compound	space group	case	functional	result
Nb7C2N5	Immm	+1% (010) biaxial strain	r²SCAN	longest distance from N to its first shell of neighbours 2.301 Å; strain normal to the (010) plane -0.525 %
C2N2 (ethanedinitrile)	Pbca	-2% (001) biaxial strain	HSE06+D3	longest distance from N to its first shell of neighbours 1.153 Å
In5N2Sb3	Imm2	-	r²SCAN	longest distance from N to its first shell of neighbours 2.243 Å
C14H18Ag2Cl4N2	C2/m	-3% biaxial strain in the (001) plane	HSE06+D3	longest distance from N to its first shell of neighbours 1.346 Å; strain normal to the (001) plane 1.694 %
C6H8N2O2	P21/c	+2.4% (001) biaxial strain	r2SCAN+D3(BJ)	longest distance from N to its first shell of neighbours 1.372 Å
C7H9N	C2/c	at 3 GPa	HSE06+D3	longest distance from N to its first shell of neighbours 1.327 Å; change in volume -15.83 %
Mg2Fe2Ge2N	C2/m	+1.5% (010) biaxial strain	r²SCAN	longest distance from N to its first shell of neighbours 1.727 Å; strain normal to the (010) plane -2.146 %
C5H5N3O	P-1	at 8 GPa	r2SCAN+D3(BJ)	longest distance from N to its first shell of neighbours 1.331 Å; change in volume -21.19 %
Mg4Mo3WN8	Imm2	-3% (001) biaxial strain	r²SCAN	longest distance from N to its first shell of neighbours 2.147 Å; strain normal to the (001) plane 1.451 %
Y4CNS2	P2/m	-0.8% (001) biaxial strain	r²SCAN	longest distance from N to its first shell of neighbours 2.495 Å; strain normal to the (001) plane 0.492 %
SrCaFeN2	C2/m	-2.25% uniaxial strain along [100]	HSE	longest distance from N to its first shell of neighbours 1.959 Å; mean transverse strain 0.343 %
C6H6BrN	P21/m	at 1.5 GPa	r2SCAN+D3(BJ)	longest distance from N to its first shell of neighbours 1.336 Å; change in volume -9.743 %
Si2CN4	Aea2	-	HSE	longest distance from N to its first shell of neighbours 1.729 Å
C14H22Cl2Cu2N4O2	P-1	at 4 GPa	r2SCAN+D3(BJ)	longest distance from N to its first shell of neighbours 1.441 Å; change in volume -15.42 %
C2H12Ga2N2	P21/c	at 1.5 GPa	HSE06+D3	longest distance from N to its first shell of neighbours 1.020 Å; change in volume -10.71 %
ferroelectric thiourea (thiocarbamide)	-	at 2 GPa	HSE06+D3	longest distance from N to its first shell of neighbours 1.017 Å; change in volume -13.05 %